{"compound": "InP", "system": "In-site Cd neighboring antisite P on the In sublattice, defect charge of +1", "method": "r²SCAN", "remark": "such values missed their lab check, which had only other elements; one k-point can split like atoms by about 0.3 eV", "initial-state P 2p binding-energy shift from the perfect crystal (one atom 4.1 Å from the defect's centre) [eV]": 1.12, "initial-state P 2p binding-energy shift from the perfect crystal (one atom 4.4 Å from the defect's centre) [eV]": -0.12, "initial-state In 3d binding-energy shift from the perfect crystal (one atom 4.6 Å from the defect's centre) [eV]": 0.44, "initial-state In 3d binding-energy shift from the perfect crystal (mean over 4 atoms 5.5 Å from the defect's centre) [eV]": 0.46}